| Crystal | Space group | Method | Calculated bandgap energy [eV] |
|---|---|---|---|
| HgZnSe2 | P-4m2 | r²SCANh | 0.9 |
| Ba6CdSn3Nb2O18 | I4/m | DFT-HSE06 | 3.2 |